Q: What does r²SCAN give for LaNiCuAl5 [No. 44]?
A: The elastic constant (C44) is 54.7 GPa, the elastic constant (C55) is 72.1 GPa and the elastic constant (C66) is 87.0 GPa.

Task: estimate the r2SCAN+U result for tavorite-type V(PO4)F.
Answer: elastic constant (C11) 301 GPa, elastic constant (C12) 69.5 GPa, elastic constant (C13) 94.8 GPa, elastic constant (C22) 74.9 GPa, elastic constant (C23) 19.0 GPa and elastic constant (C33) 175 GPa